Calculated properties

HSE06 run on K4Ag2SbBi in No. 38, point defect Vac(K)^{0} (site 2 of 2), cell size N_atoms = 32 (remark: doubtful) finished: net spin moment of the cell = 0.998 μB
BEEF-vdW run on Hf3TaNi2(110) in No. 42, 8.8 Å thick layer finished: computed band gap = 0.00 eV
r2SCAN run on Sc3Pd2Zn7 in No. 12 finished: lattice constant a = 8.948 Å, lattice constant b = 5.165 Å, lattice constant c = 8.954 Å
PBEsol run on CsTaSBr4 in No. 5 (remark: without LO-TO splitting) finished: top optical phonon = 461 cm-1
r2SCAN run on NiAl2(100) in No. 139, 8.0 Å thick layer finished: density of states within about 0.2 eV of the Fermi level = 0.598 states/eV per atom
PET-OMAD-S (machine-learned potential) run on Ir4Bi4Te3S in R3 finished: energy of formation = -0.20 eV/atom
GAM run on VNiGe in Pnma finished: density of states within about 0.4 eV of the Fermi level = 0.803 states/eV per atom
mBEEF run on Ba2UNiO6 in No. 225 finished: largest spin moment on one atom = 1.607 μB
HSE06 run on ZrMoCN in No. 143, point defect Sn(Zr) (3-fold site), 1 out of 9 (remark: doubtful: it includes the strain energy of another functional's geometry) finished: substitution energy = 3.09 eV
optB88-vdW run on ScHfIr2(110) in No. 123, 11.0 Å thick layer finished: density of states within about 0.2 eV of the Fermi level = 0.691 states/eV per atom
PBEsol run on SrCa2Cu9 in C2/m (remark: doubtful: it relaxed to a cell whose proportions differ from the given one's by over 8%) finished: volume = 15.9 Å³/atom
r2SCAN run on V2Pt9Au in No. 123, point defect Ni(Pt) (site 4 of 4), 1 out of 18 (remark: doubtful) finished: density of states within about 0.4 eV of the Fermi level = 0.877 states/eV per atom, spin polarisation near the Fermi level = 37.62 %, net spin moment of the cell = 2.85 μB, largest spin moment on one atom = 1.409 μB
WC run on KHS in No. 63 finished: computed smallest direct gap = 3.030 eV
TASK run on CsKZn2As2(11-20) in No. 164, 10.5 Å thick layer finished: electron affinity = 1.27 eV
r2SCAN run on Cu2ZnGeTe4 in I-4, Cr substituting for Cu (site 2 of 2), 1 in 8 finished: lattice constant a = 6.066 Å, lattice constant c = 12.01 Å, mean distance from the doped site to its 4 nearest neighbours = 2.704 Å, change in volume per atom = 1.549 %
r2SCAN run on CoWP2 in No. 194, point defect Ni(Co), 1 out of 8 finished: substitution energy = -0.05 eV
HSE06+D3(BJ) run on In3Ga3Se5Te in No. 156 finished: computed widest gap near the Fermi level = 1.085 eV, computed gap between filled and empty levels = 1.085 eV
r2SCAN run on Ca2CdBi2 in No. 36 finished: mean electron mass = 0.05 m_e
r2SCAN run on TiNb3(110) in No. 225, 13.8 Å thick layer finished: density of states within about 0.2 eV of the Fermi level = 1.534 states/eV per atom
PBEsol run on ScNbGe in I4/mmm finished: volume = 18.3 Å³/atom
SevenNet-0 (machine-learned potential) run on GaAlB2P4 in No. 6, point defect Al(Ga)^{0}, 64-atom cell, μ_i = μ_i(pure element) finished: defect formation energy = -0.14 eV
SOGGA run on Nb4InC2P in No. 187, point defect S(P), 1 out of 4 finished: density of states within about 0.4 eV of the Fermi level = 0.397 states/eV per atom
r2SCAN run on RbTiSe2(001) in No. 15, 5.5 Å thick layer finished: ionization energy = 4.37 eV
PBEsol run on BaRhTeO6(11-20) in No. 149, 10.5 Å thick layer finished: ionization energy = 5.63 eV